Calculated properties

- ordered Sn0.5Si0.5C4 (P1), P1 site ordering, fraction of unlike pairs = 60%: r²SCAN (remark: doubtful: it includes the strain energy of another functional's geometry) formation energy per atom 0.8 eV/atom
- Sn2HfTiO6 (Fm-3m): PBEsol formation energy per atom -2.3 eV/atom
- Ta2Si (I4/mcm): PET-OMat-S (machine-learned potential) formation energy per atom -0.6 eV/atom; vs measured: formation enthalpy = -30.7 kcal/mol (298 K)
- InSc3YN5 (Cm): PBE (remark: doubtful: it includes the strain energy of another functional's geometry) formation energy per atom -1.6 eV/atom